Simulation summary

compound  space group  system  method  remark  result
NbAl3  I4/mmm  H trapped at a vacancy of Nb, H next to 4 Al  r2SCAN meta-GGA  -  net Bader charge of hydrogen -0.93 e; volume of the H atom's Bader basin 8.8 Å³
Cl transfer to the surface (SiCl2* → SiCl* + Cl*) on the Si-terminated C54-TiSi2(111) slab with a preadsorbed Si adlayer of 17.6 atoms nm⁻²  -  periodic surface cell of 1.36 square nanometres  harmonic transition-state theory on RPBE//rev-vdW-DF2  the surface itself rearranges; the layer rearranges into a lower form than its reference; the layer has a lower arrangement that the search missed; the search may have missed a lower arrangement of the layer  200 °C forward rate constant, log10(k/s⁻¹) 2.7; 300 °C forward rate constant, log10(k/s⁻¹) 4.5; 400 °C forward rate constant, log10(k/s⁻¹) 5.7
amorphous TiSi2O6  -  reaction Ti-O + H2O → Ti-OH + H-O of one molecule with one Ti-O bond, at one 2.18 Å bond picked for a low transition state and for a low product, with the attacked Ti bonded to 6 O, and the leaving O to 3 Ti at angles of 92° and 98° to the bond  r2SCAN on r2SCAN+rVV10 geometries  barely checked against measurements; a learned potential made the glass; other bonds change too; probably about 0.2 eV too low, to judge by coupled cluster on molecules; the search is unsure in glasses with a metal  E_TS (vs. free gas + empty glass) -0.37 eV; energy barrier relative to the most stable pre-reaction complex at the bond 0.51 eV
O dangling bond (backed by one Si) with added H near the interface of SiO2 on Si(001) (model 4)  -  a-SiO2 side of interface 1, d = 7.4 Å  HSE06 hybrid DFT  one site in one model; a lower structure may be missing; this method missed its lab check  binding energy (positive if bound) relative to interstitial H 4.5 Å into the amorphous SiO2 (Fermi level at the VBM of Si) 3.67 eV; binding energy (positive if bound) relative to interstitial H 4.5 Å into the amorphous SiO2 (Fermi level at mid-gap of Si) 3.68 eV; binding energy (positive if bound) relative to interstitial H 4.5 Å into the amorphous SiO2 (Fermi level at the CBM of Si) 3.68 eV
the reaction CH3C(CH2)OH* → CH2C(CH2)OH* + H* on Ni(111)  -  -  harmonic transition-state theory on rev-vdW-DF2  this method missed its lab check on barriers  200 °C forward rate constant, log10(k/s⁻¹) 7.1; 300 °C forward rate constant, log10(k/s⁻¹) 8.1; 400 °C forward rate constant, log10(k/s⁻¹) 8.8; log10 of the reverse rate coefficient in s⁻¹ per surface site at 300 °C, for unit coverages of the reacting species 5.4; log10 γ at 300 °C, γ = reaction probability per gas-surface collision -0.2
tetragonal BaTiO3  No. 99  copper-for-titanium substitution  r2SCAN meta-GGA  the perfect host is probably unstable at 0 K; the spin is unsure  unpaired electron number in the q = -1 state 2; unpaired electron number in the q = -2 state 1; unpaired electron number in the q = -3 state 0.0; on-site magnetic moment of Cu in the -1 charge state, integrated over the PAW sphere 0.92 μ_B; on-site magnetic moment of Cu in the -2 charge state, integrated over the PAW sphere 0.66 μ_B
thermal ALD of NiAl on Al/Ni-terminated NiAl(110) from Ni(EtCp)2, then Al(CH3)2Cl, then H2  -  doses: 10 Pa for 2 s then 100 Pa for 10 s then 100 Pa for 10 s, with 5 s purges  a mean-field microkinetic model on r2SCAN+rVV10//rev-vdW-DF2 (worse than guessing on published processes)  this model missed its lab check; growth from the precursor alone may be false; the model has no sink for the precursor's carbon, so any that stays limits growth; the cycles deposit an excess of the co-reactant's metal, with solid C favoured; the co-reactant alone keeps depositing its own metal  net growth per cycle (GPC) of Al at 400 °C 12 atoms/nm²; net growth per cycle (GPC) of Ni at 400 °C 0.00 atoms/nm²
a-InGaZnO (In:Ga:Zn = 2:1:2)  -  O atom (bonded to 1 In and 3 Zn at 1.90 to 2.52 Å), defect-free, melt-quenched sample 4  r2SCAN with semicore states  such values missed their lab check; a learned potential made the glass  ¹⁷O quadrupolar coupling constant C_Q -2.78 MHz
gas-phase dissociative ionization e⁻ + Si(vinyl)Cl3 → SiCl3 + C2H3⁺ + 2 e⁻  -  -  r2SCAN-D4//ωB97X-D3(BJ)  not checked against measurements  thermochemical onset at 0 K 12.69 eV
reaction Ru(dmbd)* → Ru(CH3C(CH)C(CH2)CH3)* + H* on Ru(10-11)  -  dmbd: 2,3-dimethylbutadiene  rev-vdW-DF2  this method puts whole depositions too far uphill  ΔE_rxn (species adsorbed separately) -0.38 eV
HfSi2  No. 63  random distribution of Hf on the Si sublattice, mean over directions with stationary atoms, defect-to-lattice-site ratio 5.9:100, or 9% of the silicon positions  r2SCAN + Kubo-Greenwood on PBEsol geometries  not checked against measurements; many defects may have changed form on relaxing; a cell changed shape, which a film might not allow  residual electrical resistivity 179 μΩ·cm; ratio of residual resistivity ρ_0 to defect content 30 μΩ cm per % of sites
a-InGaZnO4 obtained at a quenching rate of 270 K ps⁻¹  -  O atom (bonded to 2 In and 2 Zn; 3.20 Å from the defect) at an O vacancy (charge +2; the missing O was bonded to 1 In and 2 Ga; nearest metals Ga at 2.1 Å, In at 2.2 Å, Ga at 2.4 Å, Zn at 3.0 Å and Ga at 3.0 Å)  HSE06 on r2SCAN geometries  such values missed their lab check; a learned potential made the glass; includes a lasting rearrangement of the glass  ¹⁷O quadrupolar coupling constant C_Q 1.59 MHz
slab model of the orthorhombic Pca21 Hf0.5Zr0.5O2 (110) surface (free-standing, 8 cation layers)  -  polar axis c, Hf and Zr in alternate planes, in-plane lattice relaxed, with areas as cut, bare  r2SCAN+rVV10  this method missed its lab check  relative change in interlayer spacing from the bulk value for cation layers 1 and 2 (layer 1 at the surface, mean of the two faces) -18.5 %; relative change in interlayer spacing from the bulk value for cation layers 2 and 3 (layer 1 at the surface, mean of the two faces) 8.2 %; relative change in interlayer spacing from the bulk value for cation layers 3 and 4 (layer 1 at the surface, mean of the two faces) -6.3 %; relative change in interlayer spacing from the bulk value for cation layers 4 and 5 (layer 1 at the surface, mean of the two faces) 3.4 %
V grown pseudomorphically on the clean TaC(100) surface  -  3-layer film  r2SCAN+rVV10  -  electronic work function (EWF) 3.83 eV; d_min(first layer–C_sub) 2.00 Å; first-layer Bader charge per atom 0.40 e; magnitude of the Hirshfeld spin moment per top-layer atom 1.21 μ_B; d-band centre of the outermost atomic layer, referenced to the Fermi energy 0.71 eV
gaseous Zn(NHtBu)2⁻  -  doublet, anion of: bis(tert-butylamido)zinc  ωB97X-D3(BJ)  the ion is at best metastable  ZPVE 7.458 eV
dissociation step *CCH2CH2CCCH2CHC → *CCH2CH2C + *CCH2CHC on O/Ir(211) with 3.7 O atoms per nm² already on the surface  -  periodic surface cell of 1.09 square nanometres  r2SCAN+rVV10//rev-vdW-DF2  the same calculation in rev-vdW-DF2 missed its lab check on clean surfaces' barriers  E_a of the reverse step, with the products adsorbed apart as the reference 1.55 eV; ΔE_TS relative to the clean surface (gas-phase reference for both) 1.14 eV
gaseous Mg(allyl)2⁻  -  doublet, rearranged, anion of: bis(allyl)magnesium  ωB97X-D3(BJ)  -  minimum Mg-C distance 2.192 Å
diamond cubic Si  Fd-3m  interstitial Ru, charge -1, spin 1/2, about D2d symmetry, nucleus: Si with 4 Si at 2.35 to 2.36 Å, 4.48 Å from the atom with the most spin, mean of 4 alike  r2SCAN on HSE06 geometries  the isotropic part lacks core polarization  isotropic HFCC of ²⁹Si 2.90 MHz; ²⁹Si anisotropic hyperfine parameter b (with A∥ = a + 2b) -0.40 MHz
bare AlN(10-10)  -  band of the antisymmetric Al-N stretch of N bonded to three Al and Si (mixed with the skeletal bend at Al bonded to four N; one mode per cell) at the reacting site after the step SiMe3(NMe2) → SiMe3* + NMe2*, slab model with a cell area of 0.9 nm²  r2SCAN+rVV10  the product may have lower forms  bond length averaged over the stretching bonds 1.930 Å; longitudinal interatomic force constant (Cartesian IFC) of the bond 6.6 eV/Å²; contribution of the assigned motion to the band 31 %
CuAl2  No. 140  free-standing (110) nanofilm (thickness 2.83 nm), 27 atomic layers thick, Al surface and Cu subsurface layers 0.77 Å apart on each side before relaxation, [001] transport at 300 K, resolved by projection onto atom-centered spheres  r2SCAN meta-GGA  -  proportion of conductance from surface states in the ballistic limit (weight within 5 Å of the surface exceeding 75%) 4 %
amorphous SiO2 slab with 4.1 Si-bound CH3 groups per nm² of surface  -  etch step (*O)3Si(CH3) + H2O(g) → (*O)2Si(CH3)(OH) + *OH (H2O breaking the Si-O back bond), Si site with initial Si-O bond lengths of 1.61, 1.64 and 1.66 Å and Si-C of 1.84 Å, cleavage of the 1.66 Å bond, 1.45 nm² surface cell  r2SCAN+rVV10  may include the release of crowding strain; one patch of a glass that a learned potential made; one site of one small amorphous model  shift in the cell's outward dipole moment in the adsorbed-product state, referenced to the surface before the step 0.18 e Å
amorphous Si3N4 film surface with NH2 and NH site densities of 4.3 and 4.3 nm⁻², respectively  -  tetrakis(ethylmethylamido)hafnium adsorbed on a full inhibitor layer of butanal (bound by butanal → C4H8O*; 0.9 per nm²), 1.16 nm² periodic slab model  transition-state theory on HSE06-D3(BJ)//r2SCAN+rVV10  not checked against measurements; crowded by its periodic images; one patch of a glass that a learned potential made; the slab has a lower form; with estimated vibrations  Arrhenius activation energy of molecular desorption at 250 °C 1.31 eV; base-10 logarithm of the rate constant for desorption of the intact molecule in s⁻¹ at 150 °C 4.8; base-10 logarithm of the rate constant for desorption of the intact molecule in s⁻¹ at 250 °C 7.8; base-10 logarithm of the rate constant for desorption of the intact molecule in s⁻¹ at 350 °C 9.8
a-InGaZnO (In:Ga:Zn = 1:2:1)  -  Zn atom (bonded to 4 O; 3.04 Å from the defect) at an O vacancy holding one H (charge -1; as H on metal; the missing O was bonded to 3 Ga; nearest metals Ga at 1.4 Å, Zn at 2.0 Å, Ga at 2.3 Å, Zn at 3.0 Å and Ga at 3.2 Å)  r2SCAN meta-GGA  not checked against measurements; a learned potential made the glass; metals trap two of the electrons, and in HSE06 such forms are almost never as stable as charge +1; without the cell's charged background, about 0.2 eV higher per unit of positive charge; with the core hole its sign may differ  ΔE_B(Zn 1s, initial state) with respect to the pristine-film Zn average -0.13 eV; defect-induced initial-state shift in the Zn 1s binding energy of the same atom 0.07 eV
oxygen vacancy in amorphous In–Zn–O (In:Zn = 5:1)  -  simulation cell of 174 atoms, sample ID 1  DD-PBE0  a learned potential made the glass; not checked against measurements  E_C − ε(+2/0) with each charge state at its lowest-energy site -0.14 eV
reaction NH2* → NH* + H* on Si-terminated ZrSi2(021) (axes c < a < b)  -  -  optB88-vdW//rev-vdW-DF2  the same calculation in rev-vdW-DF2 missed its lab check  E_TS − E_IS, with the adsorbed reactant as initial state 1.28 eV
single Co atom inserted into an amorphous SiCN:H network with 39 at.% H  -  q = +1, midgap Fermi level, mean over the most stable site in each supercell  HSE06 on r2SCAN geometries  not checked against measurements; the glass is a bond-switching model; the glass settled further in some cells  solution energy with a gas-phase Co atom as reference -1.73 eV
an isolated pair of neutral Ru and Cd atoms  -  lowest electronic state found, head-on collision, by centre-of-mass energy  scalar-relativistic MP2  not checked against measurements  distance of closest approach at 1 eV 2.092 Å; distance of closest approach at 3 eV 1.946 Å; distance of closest approach at 10 eV 1.722 Å; distance of closest approach at 30 eV 1.469 Å; distance of closest approach at 100 eV 1.188 Å; distance of closest approach at 300 eV 0.934 Å
diffusion of subsurface O toward the Co/Si-terminated CoSi(100) surface  -  1.3 O atoms/nm², from the lowest-energy site at a depth of 2.15–4.3 Å to the lowest-energy site within 2.15 Å below the surface  r2SCAN+rVV10 + harmonic transition-state theory on rescaled rev-vdW-DF2 geometries and vibrations  not checked against measurements; the slab may have a lower magnetic state; a lower route may have been missed  log10 of the rate coefficient in 1/s at 200 °C 3.3; log10 of the rate coefficient in 1/s at 300 °C 5.1; log10 of the rate coefficient in 1/s at 400 °C 6.3
metathesis reaction TaI5 + SiH2Cl2 → TaClI4 + SiH2ClI in the gas phase  -  -  ωB97X-D3(BJ)  -  length of the reacting Ta–I bond in the first reactant 2.61 Å; Ta–I Mayer bond order in the first reactant (reacting bond) 1.26; Hirshfeld charge of Ta in the first reactant 0.34 e; second reactant's reacting Si–Cl bond length 2.04 Å; MBO of the reacting Si–Cl bond in reactant 2 1.18; q_Hirshfeld(Si) in reactant 2 0.35 e
gaseous HfBr(NMe2)3⁺  -  doublet, cation of: bromotris(dimethylamido)hafnium  ωB97X-D3(BJ)  -  ZPVE 6.691 eV
five-coordinate site of α-AlF3(01-12)  -  reaction Al(CO)* + 3 F* → Al vacancy + AlF3(CO)(g) at a top Al atom (originally bonded to 5 F), in-plane supercell area: 1.92 nm2  ωB97M-V//r2SCAN+rVV10  not checked against measurements  desorption energy (E_des) of the etch product 5.74 eV
Mo  No. 229  free-standing (110) nanofilm (thickness 1.78 nm), number of atomic layers N = 8  r2SCAN meta-GGA  this method missed its lab check on elements' work functions  workfunction ϕ 4.60 eV